formula	case	method	remark	mean IE of the two faces [eV]	mean electron affinity of the two faces [eV]	calculated bandgap energy (counting any surface states) [eV]
substrate-free HfO2 film 6 cation layers thick, cut parallel to the (100) plane of the antipolar Pbca crystal	indexing cell 10.0 Å × 5.2 Å × 5.0 Å, HCl uptake of 1 per 26 Å² per side	r2SCAN+rVV10	not checked against measurements; sensitive to the arrangement of H; the k-mesh can miss a band edge	8.18	3.65	4.53
vacuum-separated ZrO2 (010) slab containing 4 cation planes and constructed from the nonpolar orthorhombic structure (space group Pbcn)	indexed with a = 5.0 Å, b = 5.6 Å, c = 5.2 Å, no adsorbates	one-shot HSE06 on r2SCAN+rVV10 orbitals and geometries	not checked against measurements; the Pbcn crystal isn't quite a minimum; it may have no barrier to the lower form; only metastable; the k-mesh can miss a band edge	5.38	1.21	4.17
M-phase (P21/c) Hf0.5Zr0.5O2 (010) film with 6 layers of metal ions and vacuum on both sides	alternating planes of hafnium and zirconium, 2 by 1 cell, pristine surfaces	one-shot HSE06 on r2SCAN+rVV10 orbitals and geometries	not checked against measurements; the k-mesh can miss a band edge	9.00	3.67	5.33